First-principles data

Compound & Symmetry & System & Theory & κ$_{l}$,avg (300 K, phonon BTE, r2SCAN) [W/m·K] & Lowest principal lattice thermal conductivity at 300 K from the phonon Boltzmann equation with r2SCAN force constants [W/m·K] & Highest-to-lowest directional ratio of lattice thermal conductivity κ$_{l}$ at 300 K obtained by solving the BTE with r2SCAN force constants & r2SCAN Boltzmann-equation mean phonon linewidth relative to frequency at 300 K [%] & r2SCAN BTE coherent share of κ$_{lat}$ at 300 K [%] \\
\hline
As1 Sc1 Te1 & Pnma & temperature: 300 & Boltzmann equation in r²SCAN & 4.49 & 3.38 & 1.70 & 1.08 & 3.61 \\
Cu1 K1 Se3 Zr1 & Cmcm & temperature: 300 & Boltzmann equation in r²SCAN & 1.64 & 0.54 & 4.38 & 4.57 & 13.68 \\